Simulation summary

1. VCrAs₄ (No. 8): DFT-HSE06 calculated electronic band gap 0.00 eV
2. CeYCl3 (C2/m): DFT-HSE06 calculated electronic band gap 1.11 eV
3. PbCePuO₂ (No. 107): DFT-r2SCAN calculated electronic band gap 0.00 eV
4. CuZnSi₂O₆ (No. 15): DFT-HSE06 calculated electronic band gap 3.94 eV
5. ZnICl (Cmmm): DFT-HSE06 calculated electronic band gap 4.21 eV
6. Ce₅Cm₃N₈ (No. 166): DFT-HSE06 calculated electronic band gap 0.00 eV
7. selenium disulphide (SeS₂) (No. 5): GW (G₀W₀@r2SCAN) calculated electronic band gap 2.66 eV
8. aluminum cesium sulfate (CsAl(SO₄)₂) (No. 164): DFT-HSE06 calculated electronic band gap 7.57 eV
9. Au₂SiTe₄ (No. 121): DFT-HSE06 calculated electronic band gap 0.00 eV
10. YSc₂GaN (No. 123): DFT-r2SCAN calculated electronic band gap 0.00 eV
11. RbNa₃Ag₂As₂ (No. 6): DFT-HSE06 calculated electronic band gap 0.99 eV
12. Hf₂FePdSb₂ (No. 122): DFT-HSE06 calculated electronic band gap 1.20 eV